Computed values

When W_i in α-alumina (net spin moment: 0 μB for charge 0, 1 μB for charge -1) is calculated with DD-r2SCAN (remark: a lower electronic state was found; one charge is never the lowest (negative U); from an extrapolated curve; such values missed their lab check), the ΔE_rel at q = -1, initial geometry q = 0 is 3.04 eV.
We ran HISS on N_O in ordered Hf0.5Zr0.5O2 (Pc) (O site, 2 Hf + 2 Zr neighbours at a mean 2.19 Å, net moment 0 μB at charge +7 and 1 μB at charge +6, metastable form at charge +6) (remark: it has rearranged away from the named sites; one charge is never the lowest (negative U); an unsure charge correction; a lower structure may be missing; such values missed their lab check) and found that its ΔE_rel at q = +7, initial geometry q = +6 is 1.27 eV, its dimensionless Huang–Rhys coupling constant S for the defect relaxing in charge state +7 from its charge +6 geometry is 31, its effective phonon frequency ħΩ for charge state +7 in the +7/+6 configuration coordinate diagram is 36 meV, its ΔE_rel at q = +6, initial geometry q = +7 is 1.12 eV, its dimensionless Huang–Rhys coupling constant S for the defect relaxing in charge state +6 from its charge +7 geometry is 27 and its effective phonon frequency ħΩ for charge state +6 in the +7/+6 configuration coordinate diagram is 35 meV.